Calculated properties

Formula	Symmetry	System	Functional	Remark	Result
intermetallic CoPt2Cu	-	film, in (110) orientation,, about 8 Å thick	DFT (r2SCAN)	-	total magnetic moment per atom 0.70 μB per atom
(100) intermetallic CaLa2Pd2 surface	P4/mbm, #127	11.9 Å film	hybrid DFT (HSE06)	doubtful: it includes the strain energy of another functional's geometry	surface energy γ 0.86 J m⁻²
intermetallic CrRh2	-	film, in (001) orientation,, about 11 Å thick	DFT (PBEsol)	-	E_vac − EF 4.97 eV
(110) intermetallic Mg2ScPd surface	F-43m, #216	9.4 Å film	DFT (PBEsol)	-	E_vac − EF 3.56 eV
intermetallic Li4Cd4TiAg	P4/m, #83	-	DFT (PBEsol)	-	average volume per atom 17.7 Å3/atom
scandium iron silicide (ScFeSi)	I4/mmm, #139	-	MACE-MPA-0 (machine-learned potential)	-	formation energy per atom -0.63 eV atom⁻¹
La4YSe5	I4/m	(001) surface, 11.9 Å film	DFT (LDA)	-	E_vac − EF 2.85 eV
cesium iron bromide (Cs3FeBr5)	I4/mcm, #140	bismuth substitutional on iron (BiFe), 1 in 4	DFT (PBEsol)	-	total magnetization of the cell 13 μ_B; largest on-site spin moment 3.363 μ_B